Simulation summary

## a-SiO2 with a surface OH coverage of 4.1 per nm², trimethylaluminium adsorbed on a full inhibitor layer of (dimethylamino)trimethylsilane (bound by SiMe3(NMe2) + H* → SiC3H9* + C2H7N; 2.8 per nm²), less one molecule per cell,, 1.45 nm² surface unit cell
transition-state theory on rev-vdW-DF2//r2SCAN+rVV10 results
remark: not checked against measurements; one patch of a glass that a learned potential made; the slab has a lower form; with estimated vibrations
activation energy for molecular desorption from the Arrhenius equation at 250 °C: 0.73 eV
log10(k_des/s⁻¹) for molecular desorption at 150 °C: 10.5
log10(k_des/s⁻¹) for molecular desorption at 250 °C: 12.1

## (0001) surface of β-Si3N4 with 6.0 OH and 6.0 NH groups per square nanometre, HfCl4 adsorbed on a full inhibitor layer of bis(dimethylamino)dimethylsilane (bound by SiMe2(NMe2)2 + H* → SiC4H12N* + C2H7N; 2.0 per nm²), 1.50 nm² surface unit cell
transition-state theory on r2SCAN+rVV10 results
remark: not checked against measurements; the slab has a lower form; with estimated vibrations
activation energy for molecular desorption from the Arrhenius equation at 250 °C: 0.82 eV
log10 A (s⁻¹), molecular desorption, 250 °C: 18.1
log10(k_des/s⁻¹) for molecular desorption at 150 °C: 8.3
log10(k_des/s⁻¹) for molecular desorption at 250 °C: 10.2
log10(k_des/s⁻¹) for molecular desorption at 350 °C: 11.5